Cu_6 on clean Si(100)-p(2×2) with buckled dimers (most stable 3D or vertical isomer) was studied in r²SCAN+rVV10 (remark: an atom lies within the surface), where its minimum Cu-Cu interatomic distance in the cluster equals 2.44 Å, its shortest bond length to surface Si equals 2.31 Å, its Bader net charge on the supported cluster (positive = electron-deficient) equals -0.35 e, its sum of the Hirshfeld spin moments of the cluster atoms equals 0.0 μB and its cluster–substrate binding energy excluding the relaxation of the detached cluster (positive = bound) equals 12.99 eV.
Within r²SCAN+rVV10, Cu6 on S-deficient monolayer MoS$_2$ (freestanding, one S vacancy per 16 top S sites) (lowest-energy flat-lying configuration) (remark: the flat form isn't level) is found to have a minimum Cu-Cu interatomic distance in the cluster of 2.30 Å, a shortest bond length to surface S of 2.25 Å, a Bader net charge on the supported cluster (positive = electron-deficient) of 1.09 e, a sum of the Hirshfeld spin moments of the cluster atoms of 0.0 μB and a cluster–substrate binding energy excluding the relaxation of the detached cluster (positive = bound) of 5.87 eV.
a 2-atom Cu cluster on bare MgO(100) (lowest flat-lying form) was studied in r²SCAN+rVV10, where its minimum Cu-Cu interatomic distance in the cluster equals 2.23 Å, its shortest bond length to surface O equals 2.03 Å, its Bader net charge on the supported cluster (positive = electron-deficient) equals -0.21 e, its sum of the Hirshfeld spin moments of the cluster atoms equals 0.0 μB and its cluster–substrate binding energy excluding the relaxation of the detached cluster (positive = bound) equals 1.66 eV.
a 2-atom Cu cluster on W(110), with half a layer of O in threefold hollows (2×1) (lowest flat-lying form) was studied in r²SCAN+rVV10, where its minimum Cu-Cu interatomic distance in the cluster equals 2.49 Å, its shortest bond length to surface W equals 2.48 Å, its Bader net charge on the supported cluster (positive = electron-deficient) equals -0.09 e, its sum of the Hirshfeld spin moments of the cluster atoms equals 0.0 μB and its cluster–substrate binding energy excluding the relaxation of the detached cluster (positive = bound) equals 4.79 eV.
a 6-atom Cu cluster on Ru(0001), with a quarter layer of O in hcp hollows (2×2) (lowest heaped or upright form) was studied in r²SCAN+rVV10 (remark: the slab's magnetism may be an artefact), where its minimum Cu-Cu interatomic distance in the cluster equals 2.36 Å, its shortest bond length to surface O equals 2.00 Å, its Bader net charge on the supported cluster (positive = electron-deficient) equals 0.91 e, its sum of the Hirshfeld spin moments of the cluster atoms equals 0.0 μB and its cluster–substrate binding energy excluding the relaxation of the detached cluster (positive = bound) equals 9.68 eV.
Cu_5 cluster on the clean AlN(10$\bar{1}$0) surface (lowest-energy flat-lying configuration) was studied in r²SCAN+rVV10, where its minimum Cu-Cu interatomic distance in the cluster equals 2.34 Å, its shortest bond length to surface N equals 1.91 Å, its Bader net charge on the supported cluster (positive = electron-deficient) equals -0.45 e, its sum of the Hirshfeld spin moments of the cluster atoms equals 0.4 μB and its cluster–substrate binding energy excluding the relaxation of the detached cluster (positive = bound) equals 7.38 eV.
a 4-atom Cu cluster on α-cristobalite SiO2(101) with 4.9 F per nm² (lowest heaped or upright form) was studied in r²SCAN+rVV10, where its minimum Cu-Cu interatomic distance in the cluster equals 2.22 Å, its shortest bond length to surface O equals 2.07 Å, its Bader net charge on the supported cluster (positive = electron-deficient) equals 0.10 e, its sum of the Hirshfeld spin moments of the cluster atoms equals 0.0 μB and its cluster–substrate binding energy excluding the relaxation of the detached cluster (positive = bound) equals 0.88 eV.
Within PBEsol, Cu5 on θ-TaN(0001) terminated by a full NH layer in place of the next N (lowest-energy flat-lying configuration) (remark: a lower flat form between the capping groups may have been missed; an idealized termination) is found to have a minimum Cu-Cu interatomic distance in the cluster of 2.28 Å, a shortest bond length to surface H of 2.20 Å, a Bader net charge on the supported cluster (positive = electron-deficient) of -0.17 e, a sum of the Hirshfeld spin moments of the cluster atoms of 0.0 μB and a cluster–substrate binding energy excluding the relaxation of the detached cluster (positive = bound) of 0.94 eV.
a 3-atom Cu cluster on chlorinated monoclinic HfO2(-111), with 2.3 terminal Cl and 6.9 bridging Cl per nm² (minimum-energy geometry found, adsorbate–surface reaction allowed) was studied in r²SCAN+rVV10 (remark: it reacts with the surface, and a lower structure may well be missing), where its minimum Cu-Cu interatomic distance in the cluster equals 2.35 Å, its shortest bond length to surface Cl equals 2.19 Å, its Bader net charge on the supported cluster (positive = electron-deficient) equals 0.57 e, its sum of the Hirshfeld spin moments of the cluster atoms equals 0.3 μB and its cluster–substrate binding energy excluding the relaxation of the detached cluster (positive = bound) equals 3.97 eV.
a 3-atom Cu cluster on TiN(111), with a full layer of O in the places of the next N, and H on one O in three (lowest-energy flat-lying configuration) was studied in r²SCAN+rVV10 (remark: an idealized termination), where its minimum Cu-Cu interatomic distance in the cluster equals 2.42 Å, its shortest bond length to surface O equals 2.12 Å, its Bader net charge on the supported cluster (positive = electron-deficient) equals 0.80 e, its sum of the Hirshfeld spin moments of the cluster atoms equals 0.0 μB and its cluster–substrate binding energy excluding the relaxation of the detached cluster (positive = bound) equals 2.30 eV.
a 5-atom Cu cluster on bare hexagonal La2O3(0001) (most stable 3D or vertical isomer) was studied in r²SCAN+rVV10, where its minimum Cu-Cu interatomic distance in the cluster equals 2.28 Å, its shortest bond length to surface O equals 1.92 Å, its Bader net charge on the supported cluster (positive = electron-deficient) equals -0.03 e, its sum of the Hirshfeld spin moments of the cluster atoms equals 0.7 μB and its cluster–substrate binding energy excluding the relaxation of the detached cluster (positive = bound) equals 4.24 eV.
Within r²SCAN+rVV10, a 2-atom Cu cluster on bare TaC(100) (lowest flat-lying form) is found to have a minimum Cu-Cu interatomic distance in the cluster of 2.31 Å, a shortest bond length to surface C of 1.90 Å, a Bader net charge on the supported cluster (positive = electron-deficient) of -0.10 e, a sum of the Hirshfeld spin moments of the cluster atoms of 0.0 μB and a cluster–substrate binding energy excluding the relaxation of the detached cluster (positive = bound) of 4.05 eV.
a 2-atom Cu cluster on bare Si0.5Ge0.5(100), with buckled dimers (p(2×2)) (lowest-energy flat-lying configuration) was studied in r²SCAN+rVV10, where its minimum Cu-Cu interatomic distance in the cluster equals 2.39 Å, its shortest bond length to surface Si equals 2.28 Å, its Bader net charge on the supported cluster (positive = electron-deficient) equals 0.12 e, its sum of the Hirshfeld spin moments of the cluster atoms equals 0.0 μB and its cluster–substrate binding energy excluding the relaxation of the detached cluster (positive = bound) equals 4.59 eV.
Within r²SCAN+rVV10, a 6-atom Cu cluster on 4H-SiC(0001), with one H on each top Si atom (lowest heaped or upright form) is found to have a minimum Cu-Cu interatomic distance in the cluster of 2.28 Å, a shortest bond length to surface H of 1.59 Å, a Bader net charge on the supported cluster (positive = electron-deficient) of 0.15 e, a sum of the Hirshfeld spin moments of the cluster atoms of 0.0 μB and a cluster–substrate binding energy excluding the relaxation of the detached cluster (positive = bound) of 1.81 eV.
Within PBEsol, a 3-atom Cu cluster on bare RuO2(110) (lowest flat-lying form) (remark: the slab's magnetism may be an artefact) is found to have a minimum Cu-Cu interatomic distance in the cluster of 2.33 Å, a shortest bond length to surface O of 1.89 Å, a Bader net charge on the supported cluster (positive = electron-deficient) of 1.09 e, a sum of the Hirshfeld spin moments of the cluster atoms of 0.0 μB and a cluster–substrate binding energy excluding the relaxation of the detached cluster (positive = bound) of 5.57 eV.
Within r²SCAN+rVV10, 4-atom Cu nucleus on a Pt(111) substrate (most stable 3D or vertical isomer) (remark: the program warned about an electronic state) is found to have a minimum Cu-Cu interatomic distance in the cluster of 2.36 Å, a shortest bond length to surface Pt of 2.53 Å, a Bader net charge on the supported cluster (positive = electron-deficient) of 0.84 e, a sum of the Hirshfeld spin moments of the cluster atoms of 0.0 μB and a cluster–substrate binding energy excluding the relaxation of the detached cluster (positive = bound) of 8.84 eV.